Computed values

[r²SCAN + harmonic transition-state theory] near-interfacial V_O in an amorphous ZrO2/SiO2 bilayer, both layers amorphous, 0.3 Å into the amorphous ZrO2 from interface 1, total charge +2, reaction: H in the O vacancy + H on a nearby anion → the vacancy + H2 (remark: one path at one site in one model; only H's modes are counted; no tunnelling; not checked against measurements): kinetic isotope effect on the reverse rate, hydrogen over deuterium (at 125 °C) = 1.9, kinetic isotope effect on the reverse rate, hydrogen over deuterium (at 400 °C) = 1.9
[r²SCAN on r²SCAN+rVV10 geometries] (101) surface of α-cristobalite SiO2 with a single-silanol density of 4.9 nm⁻², Mo atom (in C3H7Cl3MoO; bonded to O and 3 Cl, and to 2 O of the surface) of the adsorbed product of the step O-MoCl4* + iPrOH → O-MoCl3(OiPr)* + HCl (earlier: MoCl5 binds at O-H and loses Cl as HCl), coverage 0.61 × 10¹⁴ cm⁻² (remark: the product may have lower forms): Bader charge of Mo (ground state) = 2.34 e, Bader charge of Mo (with the core hole, counting its charge) = 2.06 e, local spin moment of Mo (ground state) = 0.84 μB, local spin moment of Mo (with the core hole) = 0.73 μB, adsorbate's gain of Bader electrons with the core hole (which overstates the charge transfer) = 0.36
[r²SCAN-D4//ωB97X-D3(BJ)] gas-phase dissociative ionization e⁻ + Hf(NMe2)3 → Hf(NMe2)2⁺ + NMe2 + 2 e⁻ (remark: not checked against measurements): thermochemical threshold energy at 0 K = 9.36 eV
[GGA-PBEsol] otherwise hydrogen-terminated Si(110) surface, band of the Si-H stretch of SiH bonded to Si (one mode per cell) at the reacting site after the step SiH2CH3* → SiH* + CH4(g) (at two bonded surface atoms (Si-SiH2CH3 and Si-H)), supercell cross-section 1.3 nm² (remark: not checked against measurements; the product may have lower forms): infrared intensity (per cell, field normal to the surface) = 5.8 km/mol
[one-shot HSE06 on r²SCAN+rVV10 orbitals and geometries] a free-standing (111) film of 2 cation layers cut from monoclinic (P21/c) HfO2, bare (remark: this method missed its lab check; the k-mesh can miss a band edge): ionisation energy (from the bulk band edge, mean of both faces) = 8.08 eV
[r²SCAN+rVV10 with PBEsol's Born charges and ε∞] rutile TiO2 with 4 Ti replaced by Al and 4 by Ta in a supercell of 8 formula units, lowest arrangement found, stress-free, space group P-421m, the ideal rutile cell's axes a ≤ b, single domain at 0 K and fixed strain (remark: this method missed its lab check; undoped rutile TiO2 comes out much too soft): permittivity between fields of ±1 MV/cm (along b) = 29.9, polarization induced by 1 MV/cm (along b) = 2.56 μC/cm², energy density stored at 1 MV/cm (along b) = 1.28 J/cm³
[r²SCAN-D4//ωB97X-D3(BJ)] gas-phase dissociative electron attachment e⁻ + TiCp(NH2) → TiCp⁻ + NH2 (remark: not checked against measurements; a ground state's spin is unsure; an electronic state is unsure): thermochemical threshold energy at 0 K = 3.78 eV
[scalar-relativistic MP2] N–Pt pair (neutral atoms, isolated), state: lowest found, energy reference: free atoms (remark: not checked against measurements; lacks spin-orbit coupling, which matters here): interaction energy (0.8 Å apart) = 141.2 eV, interaction energy (0.9 Å apart) = 79.25 eV, interaction energy (1 Å apart) = 43.80 eV, interaction energy (1.1 Å apart) = 22.83 eV, interaction energy (1.2 Å apart) = 10.22 eV, interaction energy (1.3 Å apart) = 2.750 eV
[r²SCAN + Boltzmann transport with a constant mean free path] PdSn4 [Ccce], structure optimized with r2SCAN, axes chosen so that b > a > c (remark: this method missed its lab check; the mean Hall coefficient's sign depends on the scattering that is assumed; the bands' parts of the mean Hall coefficient nearly cancel, so unequal scattering could change even its sign): ordinary weak-field Hall coefficient at 295 K (negative if electron-like) (field along a) = -3.25 ×10⁻¹⁰ m³/C, ordinary weak-field Hall coefficient at 295 K (negative if electron-like) (field along b) = 1.83 ×10⁻¹⁰ m³/C, ordinary weak-field Hall coefficient at 295 K (negative if electron-like) (field along c) = -1.51 ×10⁻¹⁰ m³/C, ordinary weak-field Hall coefficient at 295 K (negative if electron-like) (averaged over directions) = -0.977 ×10⁻¹⁰ m³/C
[HSE06 + transition-state theory with a kT/h prefactor] near-interface N vacancy in Al2O3/Al0.25Ga0.75N(0001), 4.0 Å into the Al0.25Ga0.75N from interface 1, the Ga face, (0001), of Al0.25Ga0.75N against Al2O3, total charge +2, reaction: H in the N vacancy → the vacancy + H on a nearby anion (remark: one path at one site in one model; not checked against measurements): log10 of the zero-point-corrected forward rate per second (at 125 °C) = -16.4, log10 of the zero-point-corrected forward rate per second (at 400 °C) = -4.2
[DD-RSH-CAM] YAG (YAG), Na interstitial (Na_i) (remark: a lower state may be missing; the carriers may be the host's own; this method missed its lab check on levels): zero phonon line (hole capture at charge 0) = 7.27 eV, relaxation energy (hole capture at charge 0) = 1.13 eV, mean phonon energy (hole capture at charge 0) = 60 meV, lower bound on the Huang Rhys factor (hole capture at charge 0) = 18.7, classical barrier to nonradiative capture (hole capture at charge 0) = 8.37 eV, emission peak if radiative (hole capture at charge 0) = 6.14 eV
[LAK on r²SCAN geometries] amorphous In-Ga oxide (In:Ga = 1:5), H atom (neighbours Ga at 1.96 Å (which has 4 O); nearest O at 2.62 and 2.63 Å; H at 0.884 Å) at an O vacancy holding two H (charge +1; as H2; the missing O was bonded to 3 Ga; nearest metals Ga at 2.2 Å, Ga at 2.2 Å, Ga at 2.5 Å, In at 3.5 Å and Ga at 3.7 Å) (remark: not checked against measurements; a learned potential made the glass; it may ionize in a larger cell; this form is never the stable one in HSE06): isotropic ¹H hyperfine coupling = 159 MHz, principal ¹H hyperfine value (smallest in size) = 143 MHz, principal ¹H hyperfine value (middle in size) = 145 MHz, principal ¹H hyperfine value (largest in size) = 188 MHz
[r²SCAN+rVV10] NaCl-type Al0.75Sc0.25N with zinc substituting for 18.8% of the cations and charge-balancing vacancies at 6.25% of the nitrogen positions, fully relaxed, single Al27Sc12Zn9N45 SQS: effective coordination number of N = 5.5, mean bond length of N = 2.076 Å
[ωB97X-D3(BJ)] gas-phase abstraction MoH2Cp2 + Cl → MoHCp2 + HCl: Mo-H distance (reacting bond in the first reactant) = 1.67 Å, Mo-H Mayer bond order (reacting bond in the first reactant) = 0.84, Hirshfeld charge on the Mo in the first reactant = 0.35 e
[scalar-relativistic r²SCAN] Zr–I pair (neutral atoms, isolated), lowest state identified, atoms colliding head-on, vs. initial relative kinetic energy (remark: not checked against measurements): distance of closest approach (at 300 eV) = 0.966 Å, distance of closest approach (at 1000 eV) = 0.706 Å, distance of closest approach (at 3000 eV) = 0.502 Å
[RPBE ΔSCF on r²SCAN+rVV10 geometries] bare Rh(111), Cl atom (in Cl3Hf; bonded to Hf) of the adsorbed product of the step HfCl4 → HfCl3* + Cl*, coverage 1.01 per nm² (remark: its lab check passed, but had no case like this; the product may have lower forms): core-level Cl 2p3/2 binding energy (from the Fermi level, calibrated to one measured line) = 198.55 eV